Compound & Space group & Case & Functional & Remark & Result \\
\hline
NiSi & Pnma & He_i diffusion, kick-out path with He replacing lattice Si, fastest axis [010] & r2SCAN+rVV10 + harmonic transition-state theory on rescaled r2SCAN geometries and vibrations & not checked against measurements; most of the impurity would be trapped at vacancies, so a measured diffusivity would be lower & common logarithm of the diffusion constant in m² s⁻¹ at 100 °C -17.8; common logarithm of the diffusion constant in m² s⁻¹ at 400 °C -12.5; common logarithm of the diffusion constant in m² s⁻¹ at 800 °C -9.9; activation energy for diffusion from the Arrhenius slope at 400 °C 0.89 eV; log10 D_0 (D_0 in m²/s, T = 400 °C) -5.8 \\
aqueous cleavage of the Si-N bond of Si(OH)3-N(SiH3)2 (a cluster model of silicon nitride) by HO2⁻ (keeping its O-O bond) & - & plus 3 explicit H2O, etchant conc. 1 M, proceeding associatively & B3LYP-D4/C-PCM & this method missed its lab check; ωB97M-V's Si-N barriers are far below those from measured etch rates & Gibbs energy change at 25 °C on going from the structure at the foot of the ωB97M-V barrier to the one at its top 80.6 kJ/mol \\
aqueous conversion of [VO2F2]⁻ (tetrahedral, singlet) to [VO2F2(H2O)2]⁻ (octahedral, singlet) & - & water in the balanced reaction taken as liquid & r2SCAN-D4/SMD//B3LYP-D4 with no outer waters & not checked against measurements & standard-state Gibbs free energy change (25 °C) 29.6 kJ/mol \\
substitutional S on Ru sites at the RuAl(110)/TaN(0001) interface (WC-type TaN, Ta-terminated) & - & solute on the most open Ru site, one per 1.51 nm², 6:10 cell match, 24.7° rotation, TaN strain 1.6% and -0.5% & DFT-r2SCAN & not checked against measurements; an idealized interface, with no sites tried inside the TaN; the solute relaxes over 1 Å off that site & impurity segregation energy with respect to a substitutional lattice site in bulk RuAl (negative if bound) -1.39 eV \\
B3-type ZnO with Sr at 16.7% cation-site occupancy & - & cell and ions relaxed to zero stress, single Zn40Sr8O48 SQS cell & r2SCAN+rVV10 & - & unit-cell volume per cation site 25.54 Å^3 \\
a-InZnO (In:Zn = 2:1) & - & O atom (bonded to 2 In and 1 Zn; 2.86 Å from the defect) at an O vacancy holding one H (charge +1; as H on metal; the missing O was bonded to 3 In and 1 Zn; nearest metals Zn at 1.8 Å, In at 2.1 Å, In at 2.3 Å, In at 2.6 Å and In at 3.4 Å) & DFT-r2SCAN & not checked against measurements; a learned potential made the glass; without the cell's charged background, about 0.2 eV higher per unit of positive charge; with the core hole its sign may differ & initial-state O 1s core-level binding energy shift relative to the O average in the defect-free film 0.13 eV; defect-induced initial-state shift in the O 1s binding energy of the same atom 0.06 eV \\
a single Cu adatom on Ta(110) with Al in a quarter of its top layer & - & - & RPBE & not checked against measurements; the added element's arrangement is assumed & E_a for hopping along the fast-diffusion direction 0.431 eV \\
monoclinic ZrO2 & P21/c & W at the Zr position, at the chemical-potential limit giving the lowest formation energy, Δμ(W) = 0 eV, Δμ(Zr) = -4.94 eV (elemental references) & r2SCAN with HSE06 band edges & not checked against measurements & defect formation energy at the valence band maximum (q = +2) -5.49 eV; defect formation energy at the valence band maximum (q = +1) -2.53 eV; defect formation energy at the valence band maximum (q = 0) 0.93 eV; defect formation energy at the valence band maximum (q = -1) 5.85 eV; defect formation energy at the valence band maximum (q = -2) 11.00 eV; defect formation energy with E_F halfway between the VBM and CBM -0.28 eV \\
amorphous sp²-bonded BN & - & one Ne atom, at one cell's lowest site, centred 3.11 Å from the nearest atom of the undisturbed glass, closest contact Ne to B 3.11 Å, at rest & r2SCAN+rVV10 & the glass is a bond-switching model & maximum guest harmonic frequency in the frozen-host approximation 50 1/cm; guest harm. vib. freq. (2nd highest, glass fixed) 40 1/cm \\
surface-bound Mo(HI)(NH)I on (001)-oriented, Mo/N-terminated beta-phase Mo2N & - & - & optB88-vdW//rev-vdW-DF2 & the same calculation in rev-vdW-DF2 missed its lab check; the program warned about an electronic state; some starts fell apart, so it may be short-lived & energy of formation from Mo(s), HI(g), NH3(g) and H2(g) -2.54 eV \\
dissociative electron attachment to gas-phase GeF(OH)3 producing GeF(OH)2⁻ and OH & - & - & B2GP-PLYP-D3(BJ)//ωB97X-D3(BJ) & not checked against measurements & E_th (thermochemical, 0 K) 1.60 eV \\
single adsorbed Rh atom on Rh(111) surface-alloyed with Sb to 25% of the top layer & - & - & transition-state theory on RPBE with PBEsol's prefactor & not checked against measurements; the added element's arrangement is assumed & per-path rate constant for hopping in the lowest-barrier direction at 25 °C 9.3e+09 s⁻¹; per-path rate constant for hopping in the lowest-barrier direction at 100 °C 2.7e+10 s⁻¹ \\